Simulation summary

Compound & Space group & Case & Method & Result \\
\hline
TiRuS3 & C2/m & - & r2SCAN+rVV10 & formation energy -0.97 eV per atom \\
MoO5Pt & P-1, #2 & - & r2SCAN+rVV10 & D_calc 7.74 g/cm³; E_compound − E_competing phases 24 meV atom⁻¹; atomization energy per atom 5.23 eV per atom \\
Cr3Ga5Sr & P3m1, #156 & - & r2SCAN & magnetization M 0.00 μ_B/atom \\
F2Li2O4PV & Pnma, #62 & element: Li & r2SCAN+U & average lithium binding energy 4.33 eV; average voltage for complete lithium deintercalation 4.33 V; ΔV/V0 on Li insertion (V0 = volume of the Li-free host) 1.7 %; E_hull of the fully Li-depleted phase (that phase excluded from the hull) 91 meV atom⁻¹; theoretical specific energy as a cathode material for lithium batteries 1172 Wh/kg \\